PBEsol Born-Oppenheimer dynamics with relativistic knock-on kinematics gives Zn displaced from its lattice site in GaN at +0.5% strain a threshold electron beam energy for displacement damage of 301 keV.
VASP (LDA) gives Cd displaced from its lattice site in InP at +1% strain a threshold electron beam energy for displacement damage of 280 keV, a Frenkel defect energy of 3.52 eV, a recombination barrier of 0.384 eV and a relaxation volume per defect pair of -8.22 Å3.